Calculated properties

At the DFT (PBEsol) level, the neutral Vac_Hf defect (site 3 of 5) in monoclinic GeHf5N8 (Pm) (28 atoms/cell) shows a mean radial displacement of the defect's first coordination shell (positive outward) of 0.352 Å and a maximum change in position of a host atom of 1.237 Å. At the DFT (PBEsol) level, the Sb_Si defect (site 1 of 3) in orthorhombic ordered Sn0.25Si0.75O2 (Pmmm) (1 of 9 replaced) shows a lattice parameter a of 2.871 Å, a cell length b of 6.304 Å, a length of lattice vector c of 6.269 Å, a ⟨d⟩ from the doped site to its 6 NNs of 2.031 Å and a relative change in volume per atom of 5.635 %. At the DFT (PBEsol) level, the cubic Cr2CoAl (110) surface (F-43m) (8.1 Å thick) (remark: doubtful) shows a density of states within about 0.2 eV of the Fermi energy of 1.251 states/eV per atom. At the DFT-LDA level, the orthorhombic ordered Zr1.5Ti0.5N (010) surface (Amm2) (3.8 Å thick) (remark: doubtful: it includes the strain energy of another functional's geometry) shows a surface energy per unit area of 2.44 J/m^2.